Calculated properties

crystal	space group	case	method	remark	result
low-density a-InGaZnO4 model with ρ = 5.53 g·cm⁻³	-	Ga atom (neighbours O at 1.83, 1.85 and 1.87 Å; H at 1.60 Å; nearest metal Zn at 2.89 Å; 1.6 Å from the defect) at an O vacancy holding one H (charge +1; as H on metal; the missing O was bonded to 1 In and 2 Ga; nearest metals Ga at 1.7 Å, In at 2.2 Å, Ga at 2.5 Å, Zn at 3.0 Å and Ga at 3.5 Å)	HSE06 ΔSCF on r²SCAN geometries	not checked against measurements; a learned potential made the glass; without the cell's charged background, about 0.2 eV higher per unit of positive charge	Ga 2p core-level binding energy shift relative to the Ga average in the defect-free film 0.10 eV
Ca (single atom) / free-standing pristine 1L 1T-SnS2	-	-	RPBE on r²SCAN+rVV10 geometries	the same calculation in r2SCAN+rVV10 missed its lab check	E_ads at the most favorable site, referenced to the isolated atom, positive for binding 4.30 eV; relative energy of the permeation transition state (reference: isolated atom) -1.76 eV
non-crystalline Si3N4 with 4.3 surface NH2 and 4.3 surface NH per square nanometer	-	reaction N-H* + MoO2Cl2 → N-MoO2Cl* + HCl at a full inhibitor layer of 1,2,4-triazole (bound by triazole + NH2* → C2H2N3* + NH3; 3.4 per nm²), less one molecule per cell,, A = 1.16 nm², P = 10 Pa	transition-state theory on rev-vdW-DF2//r²SCAN+rVV10	not checked against measurements; its edge-sharing tetrahedra may be unusually reactive; one patch of a glass that a learned potential made; the slab has a lower form; with estimated vibrations	Arrhenius parameter E_a for the rate constant from the adsorbed state at 400 °C 1.65 eV; lg(k/s⁻¹) for the reaction starting from the adsorbed state, 400 °C 0.9; log10 of the reverse rate constant in s⁻¹ at 400 °C 11.9; lg of the reactive collision probability at the surface at 400 °C -7.9
gaseous MoOBr2	-	10 Pa in 100 Pa N2	unimolecular rate theory on CCSD(T)//PBE0-D3(BJ)	the same calculation in ωB97M-V missed its lab check on main-group rates	log10 of the upper-bound overall first-order rate of one-step unimolecular decomposition in s⁻¹ at 100 °C -36.8; log10 of the upper-bound overall first-order rate of one-step unimolecular decomposition in s⁻¹ at 200 °C -26.4; log10 of the upper-bound overall first-order rate of one-step unimolecular decomposition in s⁻¹ at 300 °C -19.7; log10 of the upper-bound overall first-order rate of one-step unimolecular decomposition in s⁻¹ at 400 °C -15.1
amorphous MoO3 with 4.1 OH per nm² (a model of molybdenum's native oxide) versus amorphous Si3N4 with 4.3 NH2 and 4.3 NH per nm²	-	initial uptake of tris(acetylacetonato)ruthenium with no inhibitor, precursor at 10 Pa	transition-state theory on r²SCAN+rVV10 (no better than guessing on published processes)	this method missed its lab check on sticking probabilities; first steps on ideal surfaces, not a film's selectivity; one patch of a glass that a learned potential made; the slab has a lower form; this approach missed its lab check on selectivity; uptake on oxidised Mo is rough	log₁₀ of the uptake selectivity ratio, oxidized Mo over Si3N4, at 150 °C 14.2; log₁₀ of the uptake selectivity ratio, oxidized Mo over Si3N4, at 350 °C 8.2
an interstitial N2 molecule in amorphous In-Ga-Zn oxide (In:Ga:Zn = 1:4:1)	-	at a site beside a void where it rests at charge 0 as an N2 molecule, with N bonded to no metal, and N bonded to In at 2.48 Å, Fermi level at the conduction band minimum, against N2 gas	HISS	a learned potential made the glass; not checked against measurements; without dispersion; one site in one model	defect formation energy, q = 0 1.58 eV
hcp Ru (10-13)[1-210] symmetrical tilt grain boundary containing W	-	Ru-site substitution, solute areal density 2.25 nm⁻²	PBEsol + Landauer transport	the same calculation in r2SCAN missed its lab check on pure metals' clean boundaries; may not be converged	added area-specific resistance vs. the undoped boundary 0.058 fΩ m²; specific resistance 0.378 fΩ m²; mean electron reflectivity 39.8 %; area-normalized Landauer conductance 1.052 ×10¹⁵ S/m²
the gas-phase ion-pair formation e⁻ + CF3SO3H → CF3SO2⁺ (as loosely held pieces) + OH⁻ + e⁻	-	parent molecule: trifluoromethanesulfonic acid	PBE0-D3(BJ)//ωB97X-D3(BJ)	not checked against measurements	E_th (thermochemical, 0 K) 11.64 eV
reaction of [Si(C2H4NO2)(OH)3] with H2O in water to give [Si(C2H4NO2)(OH)4]⁻ and H⁺	-	ligand, in any protonation state: glycinate	PBE0-D3(BJ)/SMD//B3LYP-D4 with 12 explicit outer waters	the same calculation in ωB97M-V/SMD missed its lab check; the method's mean absolute error on like measurements is 2.2 log units	acidity constant pK_a at 25 °C 6.4
4-formula-unit SrTiO3 perovskite supercell with 1 Mg substituted for Ti and 2 La for Sr	-	most favorable arrangement found, cell and ions relaxed, space group P1, pseudo-cubic axes with a ≤ b ≤ c, monodomain fixed-strain response at 0 K	r²SCAN+rVV10 with PBEsol's Born charges and ε∞	this method missed its lab check; the cell is polar, so this may be a frozen ferroelectric's response; omits the quantum motion that keeps real SrTiO3 non-polar	Tr(ε_static)/3 90.7; ε_s along a 79.4; static dielectric tensor component ε_bb 57.0; static k value in the c direction 136
gas-phase protolysis transition state [TaCl5···(CH3)2NNH2]‡ leading to Ta(CH3N(CH3)NH)Cl4 + HCl	-	reaction path with spin multiplicity 1	ωB97X-D3(BJ)	-	distance between the H and Cl atoms of the bond being made 1.46 angstrom; MBO(H···Cl) for the bond being formed 0.63
substitutional N at the O site in amorphous Ga2O3	-	O site originally coordinated by four Ga atoms at 1.86, 1.94, 2.05 and 2.08 Å	HSE06	a learned potential made the glass; not checked against measurements, and a related check on crystals missed; one site in one model	(+/-) transition level above the valence band 2.25 eV
4H-SiC	P63mc	P on C's site, 4H polytype, quasi-cubic (k) C site, charge +1, no free-carrier scattering, 1e20 defects/cm³, averaged over directions	r²SCAN + T-matrix and Boltzmann transport	this method missed its lab check on dopants that give free carriers; the defect's scattering is probably a little low	lattice thermal conductivity κ_L at room temperature including only the force-constant perturbation of the defect 343 W m⁻¹ K⁻¹
clean W(110) surface	-	(cyclopentadienyl)tris(dimethylamido)hafnium adsorbed on a full inhibitor layer of aniline (bound by aniline → C6H6N* + ½ H2; 2.0 per nm²), less one molecule per cell,, 1.48 nm² supercell	r²SCAN+rVV10	not checked against measurements	E_ads of the molecule (negative = bound) -2.24 eV
gaseous RuO2I2	-	name: diiododioxoruthenium	ωB97M-V//ωB97X-D3(BJ)	not checked against measurements; the double hybrid and the other functionals disagree	first vertical ionization energy 9.53 eV
clean ruthenium (0001) versus OH-terminated amorphous TiO2 (4.1 OH/nm²)	-	initial uptake of bis(2,4-dimethylpentadienyl)ruthenium with no inhibitor, at 10 Pa precursor	transition-state theory on rev-vdW-DF2//r²SCAN+rVV10 (no better than guessing on published processes)	this method missed its lab check on sticking probabilities; first steps on ideal surfaces, not a film's selectivity; one patch of a glass that a learned potential made; this approach missed its lab check on selectivity; uptake on Ru(0001) may be too high	log10 of the ratio of the uptake rate on Ru(0001) to that on TiO2 at 250 °C 3.9; log10 of the ratio of the uptake rate on Ru(0001) to that on TiO2 at 350 °C 3.5
W in place of one Si atom 4.5 Å below the Si-terminated hexagonal MoSi2(10-11) surface	-	-	rev-vdW-DF2	this method missed its lab check on pure metals	substitutional energy of W at the Si site (μ_W and μ_Si from the pure solids) 2.46 eV
hexagonal 2H-MoS2 (P63/mmc) with S sites 1% occupied by P (3.7×10²⁰ dopants/cm³)	-	layered bulk, neutral dopants in a periodic supercell, undoped r2SCAN+rVV10 lattice parameters, without SOC	r²SCAN on r²SCAN+rVV10 geometries	not checked against measurements	Fermi velocity relative to that of the undoped band, corrected for supercell zone folding 0.95; unfolded spectral weight at the Fermi level 83 %; P character of the band at the Fermi surface 4.2 %; band weight on replaced host atom (undoped, at FS) 0.3 %
the gas-phase reaction Zr(iPr)Cl3 → ZrHCl3 + propene	-	-	r²SCAN-D4//PBE0-D3(BJ)	not checked against measurements; the saddle lies below the separated products	H_TS − H_reactants at 298 K, single step 113.2 kJ/mol
regular O site near the interface between amorphous InGaZnO4 and amorphous SiO2 on top of it, model 2	-	2.1 Å into the amorphous InGaZnO4 from interface 2, total charge +1, reaction: O-H → H on another O, sought towards the channel's middle	HISS + transition-state theory with a kT/h prefactor	one path at one site in one model; an end point may not be fully relaxed; not checked against measurements	zero-point-corrected log10 of the reverse reaction rate in s⁻¹ at 125 °C -10.7; zero-point-corrected log10 of the reverse reaction rate in s⁻¹ at 400 °C -0.8
(2×1)-reconstructed Si(100) surface with each dimer atom capped by a single H	-	band of the rock of CH3 bonded to N (mixed with the rock of CH3 bonded to C; the lower in wavenumber of 2 such; 2 modes per cell) at the reacting site after the step Si-H* + Hf(NEtMe)4 → Si-NEtMe* + HfH(NEtMe)3, cell area 1.2 nm²	GGA-PBEsol	not checked against measurements; the product may have lower forms; rough, from few k-points	IR intensity per cell summed over both in-plane directions 5.4 km/mol
P substitutional at the Se site of freestanding single-layer 1T-ZrSe2	-	-	r²SCAN+rVV10 with spin–orbit coupling	depends on the cell's size; such values missed their lab check	(2+/+) double donor level above the valence band -0.51 eV; (2+/+) double donor level below the conduction band 1.20 eV; (+2/+1) transition level referenced to vacuum -6.35 eV
aqueous conversion of [Al(C2H3O2)3(H2O)3] (octahedral, singlet, ligand bound by 3 carboxyl O) to [Al(C2H3O2)3(H2O)2] (octahedral, singlet, ligand bound by 4 carboxyl O)	-	balanced by liquid water; ligand, in any protonation state: acetate	r²SCAN-D4/SMD//B3LYP-D4 with no outer waters	not checked against measurements	change in standard Gibbs free energy at 25 °C 10.3 kJ/mol
Si–N bond cleavage by H3PO4 together with H3O⁺ in the silicon nitride cluster model Si(OH)3-NH2 in aqueous solution	-	extra explicit H2O: 3, etchant: 1 mol/L, preassociated, mechanism: associative	ωB97M-V/SMD//B3LYP-D4	this method missed its lab check	ΔG of the reactant complex vs. separated reactants (25 °C) -15.7 kJ/mol; Gibbs free energy of the first transition state (Si-O bond formation) relative to the separated reactants at 25 °C -11.3 kJ/mol; ΔG(INT) vs. separated reactants (adduct, 25 °C) -42.2 kJ/mol; ΔG‡ of the second TS (Si–N scission with H transfer, 25 °C) measured from the separated reactants -18.8 kJ/mol; relative Gibbs energy of the post-reaction complex (25 °C, separated reactants as zero) -92.1 kJ/mol
reaction Ru(Me-amd)* → Ru(CH3NC(CH3)NCH2)* + H* on Al-terminated RuAl(100)	-	Me-amd: N,N'-dimethylacetamidinate	r²SCAN+rVV10//rev-vdW-DF2	the same calculation in rev-vdW-DF2 missed its lab check; the barrier may be too low, as DFT didn't follow the whole path	activation energy from the adsorbed reactant 0.99 eV
alpha-quartz silicon dioxide	P3221, trigonal	Mg on the Si site adjacent to C on the O site, charge 0, spin 1, about C1 symmetry, nucleus: Si with 4 O at 1.59 to 1.69 Å, 2.75 Å from the atom with the most spin	DD-PBE0 on HSE06 geometries	the ground state is unsure	∫(ρ↑ − ρ↓) dV over the atom's Voronoi cell 0.017 electrons
cubic SrTiO3 (strontium titanium oxide)	Pm-3m, cubic	cubic perovskite structure, in tension along [110], other stresses relaxed	GGA-PBEsol	in r2SCAN the structure is unstable, or nearly so, even before it's strained	true axial stress σ_t under 30% tensile strain 50.9 GPa; true axial stress σ_t under 32.5% tensile strain 52.6 GPa; true axial stress σ_t under 35% tensile strain 53.4 GPa; true axial stress σ_t under 37.5% tensile strain 53.8 GPa; true axial stress σ_t under 40% tensile strain 54.0 GPa; true axial stress σ_t under 42.5% tensile strain 54.2 GPa
gaseous NiH(acac)	-	name: (acetylacetonato)hydridonickel	ωB97X-D3(BJ)	-	Ni–H distance (center to ligand) 1.535 angstrom; Ni–O distance (center to ligand) 1.906 angstrom; H–Ni–O interatomic angle 122 degrees; bond angle ∠(O–Ni–O) 97 degrees
gas-phase DI channel e⁻ + Ni(O)H → 2e⁻ + NiO⁺ + H	-	-	B2GP-PLYP-D3(BJ)//ωB97X-D3(BJ)	not checked against measurements; a ground state's spin is unsure	E_th (thermochemical, 0 K) 10.76 eV
isolated Cr⁰–Rh⁰ atom pair	-	interaction energy as a fraction of the bare internuclear repulsion, lowest state identified	scalar-relativistic r²SCAN	not checked against measurements	V(r)/[Z₁Z₂e²/(4πε₀r)] at a separation of 1.2 Å 0.00278; V(r)/[Z₁Z₂e²/(4πε₀r)] at a separation of 1.3 Å 0.00169; V(r)/[Z₁Z₂e²/(4πε₀r)] at a separation of 1.4 Å 0.000968; V(r)/[Z₁Z₂e²/(4πε₀r)] at a separation of 1.5 Å 0.000510; V(r)/[Z₁Z₂e²/(4πε₀r)] at a separation of 1.6 Å 0.000205; V(r)/[Z₁Z₂e²/(4πε₀r)] at a separation of 1.8 Å -0.000110
wurtzite GaN with Y on 8.33% of the cation sites	-	(0001) film at +3% biaxial strain, one quasi-random Ga44Y4N48 cell	r²SCAN+rVV10	not checked against measurements	clamped static relative permittivity perpendicular to the c axis 11.18; c-axis static dielectric constant, strain-clamped 12.24
polar o-Hf0.5Zr0.5O2 co-doped on the cation sublattice with Ga (12.5%) and Ta (12.5%)	-	σ = 0, Hf12Zr12Ga4Ta4O64 SQS (one configuration), homogeneous P reversal through P4_2/nmc	r²SCAN+rVV10	the tetragonal structure is distorted	average displacement of the anions with respect to the cations 0.373 angstrom; path-averaged Z* per anion -1.95 e